Simulation summary

With AM05, we obtain for a PtCoFe(11-20) slab (P-6m2, hexagonal) (4.1 Å thick layer) (remark: doubtful: it includes the strain energy of another functional's geometry) a surface energy σ of 2.4 J m⁻².
Calculations on a GaRhLa(11-20) slab (P6_3/mmc, hexagonal) (8.7 Å thick layer) with PBEsol (remark: doubtful: the cells may differ in a second way, such as a distortion that only some of them made, so their differences needn't come from the stated change) yield a surface energy σ of 1.2 J m⁻².